compound; case; method; remark; gallium-69 contact hyperfine constant [MHz]; anisotropic part (A∥ − a_iso)/2 of the ⁶⁹Ga hyperfine interaction [MHz]
wurtzite gallium nitride; (S_{N}–Li_{Ga}) defect complex, charge +1, spin 1, about Cs symmetry, nucleus: Ga with 4 N at 1.94 to 1.95 Å, 3.53 Å from the atom with the most spin, mean of 2 alike; DD-PBE0 on HSE06 geometries; the isotropic part lacks core polarization; -5.71; 0.26